DFT results

## amorphous InGaZnO$_4$ generated with a cooling rate of 270 K/ps, Zn atom (bonded to 4 O at 1.86 to 2.04 Å), sample 4, generated by quenching, no defect introduced
r²SCAN with semicore states results
remark: such values missed their lab check; a learned potential made the glass
quadrupole coupling C_Q of ⁶⁷Zn: -24.5 MHz